compound  symmetry  theory  calculated band gap [eV]
CuInSn  F-43m  HSE06  0.00